Calculated properties

formula & symmetry & system & method & average electron effective mass [m₀] \\
\hline
CaLaCuSe3 & P21/m & - & DFT (PBEsol) & 0.56 \\
SrNa$_2$SeS & P3m1, no. 156 & m/n superlattice, m = 3, n = 3 & SOGGA & 0.24 \\